Computed values

monolayer GaSe-type AlS on a polar monolayer of CuInP2S6, √3×√3 on 1×1 cells, rotated by 30°, the polar layer strained to fit / r2SCAN+rVV10 (remark: not checked against measurements) / in-plane biaxial strain of the CuInP2S6 layer 1.22 % / magnitude of the electrostatic potential step across a lone CuInP2S6 layer on this lattice 0.491 V / biaxial strain of the GaSe-type AlS layer 0.00 %